Ba4LaRu3O12 [C2/m, monoclinic], point defect Fe_Ru (site 1 of 2), substitution level 1/6 / PBEsol / substitution energy -0.83 eV
MgSc2Pd3 [P4/mmm, tetragonal] / MACE-MPA-0 (machine-learned potential) / elastic constant C44 44.03 GPa / Poisson's ratio (Hill average) 0.338 / longitudinal speed of sound in a polycrystal 4.497 km/s / transverse speed of sound in a polycrystal 2.224 km/s / elastic Debye temperature 286.1 K
Y5RhPd4 [P4/mmm] / PET-OMat-S (machine-learned potential) / lowest optical phonon at the zone centre (negative if imaginary) 36.47 cm⁻¹
GeSi3 [P3m1, trigonal], point defect v_Si^{×} (site 3 of 6), germanium-rich, 32 atoms/cell / HSE06 (remark: doubtful: it includes the strain energy of another functional's geometry) / formation energy 4.02 eV